Computed values

Lu₃Cu₄Si₄ (Immm, no. 71) | r²SCAN, for the best-conducting or the mean polarisation (remark: above a zero of ε1 at 1.22 eV that is too damped to count) | lowest plasmon energy for the most conductive or the average polarisation: 16.59 eV
K2Ag5In4 (Fmmm) | r²SCAN, for the best-conducting or the mean polarisation | lowest plasmon energy for the most conductive or the average polarisation: 8.78 eV
Sc₄CoGe₈ (Pmm2, no. 25) | r²SCAN, for the best-conducting or the mean polarisation (remark: above a zero of ε1 at 1.73 eV that is too damped to count) | lowest plasmon energy for the most conductive or the average polarisation: 16.68 eV
Mn2Pd4InSb (P4/mmm) | r²SCAN, for the best-conducting or the mean polarisation (remark: above a zero of ε1 at 2.33 eV that is too damped to count) | lowest plasmon energy for the most conductive or the average polarisation: 12.41 eV
L21 Fe₂TiGa | r²SCAN, for the best-conducting or the mean polarisation (remark: above a zero of ε1 at 1.05 eV that is too damped to count) | lowest plasmon energy for the most conductive or the average polarisation: 16.04 eV
Y₃Bi₂Te (Immm, no. 71), wavelength: 1310, thickness: 10 | r²SCAN+rVV10, for the best-conducting or the mean polarisation | lowest plasmon energy for the most conductive or the average polarisation: 1.02 eV
Hf₃C₂O (C2/m, no. 12) | r²SCAN, for the best-conducting or the mean polarisation (remark: above a zero of ε1 at 2.54 eV that is too damped to count) | lowest plasmon energy for the most conductive or the average polarisation: 19.71 eV
TaNi₂Rh (Amm2, no. 38) | r²SCAN, for the best-conducting or the mean polarisation (remark: above a zero of ε1 at 0.23 eV that is too damped to count) | lowest plasmon energy for the most conductive or the average polarisation: 15.52 eV
Ti₂GaC MAX phase (P6₃/mmc, no. 194) | r²SCAN, for the best-conducting or the mean polarisation (remark: above a zero of ε1 at 1.19 eV that is too damped to count) | lowest plasmon energy for the most conductive or the average polarisation: 16.60 eV
TaNiB (Cmcm, no. 63) | r²SCAN, for the best-conducting or the mean polarisation (remark: above a zero of ε1 at 1.01 eV that is too damped to count) | lowest plasmon energy for the most conductive or the average polarisation: 21.32 eV
ZrIr (Cmcm, no. 63) | r²SCAN, for the best-conducting or the mean polarisation (remark: above a zero of ε1 at 2.05 eV that is too damped to count) | lowest plasmon energy for the most conductive or the average polarisation: 13.60 eV
CaScBi (P4/nmm, no. 129), wavelength: 633, thickness: 10 | r²SCAN, for the best-conducting or the mean polarisation (remark: above a zero of ε1 at 0.51 eV that is too damped to count) | lowest plasmon energy for the most conductive or the average polarisation: 12.71 eV
La₃SbSe₂ (Immm, no. 71), wavelength: 633, thickness: 10 | PBEsol, for the best-conducting or the mean polarisation | lowest plasmon energy for the most conductive or the average polarisation: 1.32 eV
Ti₄CoSb₂ (I4/mcm, no. 140) | r²SCAN+rVV10, for the best-conducting or the mean polarisation (remark: above a zero of ε1 at 0.25 eV that is too damped to count) | lowest plasmon energy for the most conductive or the average polarisation: 17.46 eV
Hf₂Zn (I4/mmm, no. 139) | r²SCAN, for the best-conducting or the mean polarisation (remark: above a zero of ε1 at 1.20 eV that is too damped to count) | lowest plasmon energy for the most conductive or the average polarisation: 15.47 eV
Mn₂Al (I4/mmm, no. 139) | r²SCAN+rVV10, for the best-conducting or the mean polarisation (remark: above a zero of ε1 at 2.21 eV that is too damped to count) | lowest plasmon energy for the most conductive or the average polarisation: 16.44 eV
Mn₂Pd₄AlSn (R3̄m, no. 166) | r²SCAN, for the best-conducting or the mean polarisation (remark: above a zero of ε1 at 2.46 eV that is too damped to count) | lowest plasmon energy for the most conductive or the average polarisation: 13.43 eV
Ti₈C₃N₄ (R3̄m, no. 166) | r²SCAN, for the best-conducting or the mean polarisation (remark: above a zero of ε1 at 2.18 eV that is too damped to count) | lowest plasmon energy for the most conductive or the average polarisation: 12.81 eV
ThCu₃ (Cmcm, no. 63) | r²SCAN, for the best-conducting or the mean polarisation (remark: above a zero of ε1 at 4.75 eV that is too damped to count) | lowest plasmon energy for the most conductive or the average polarisation: 13.93 eV
CaTi₃Bi₄ (Fmmm, no. 69) | r²SCAN, for the best-conducting or the mean polarisation (remark: above a zero of ε1 at 0.52 eV that is too damped to count) | lowest plasmon energy for the most conductive or the average polarisation: 15.93 eV
HfTaRe (Imma) | r²SCAN, for the best-conducting or the mean polarisation (remark: above a zero of ε1 at 0.64 eV that is too damped to count) | lowest plasmon energy for the most conductive or the average polarisation: 21.67 eV
Na₇Cd₂ (P3̄m1, no. 164) | r²SCAN+rVV10, for the best-conducting or the mean polarisation | lowest plasmon energy for the most conductive or the average polarisation: 7.27 eV
ErMnNi4 (F-43m) | r²SCAN, for the best-conducting or the mean polarisation (remark: above a zero of ε1 at 0.43 eV that is too damped to count) | lowest plasmon energy for the most conductive or the average polarisation: 9.82 eV
YSi2 (P6/mmm) | r²SCAN, for the best-conducting or the mean polarisation | lowest plasmon energy for the most conductive or the average polarisation: 15.88 eV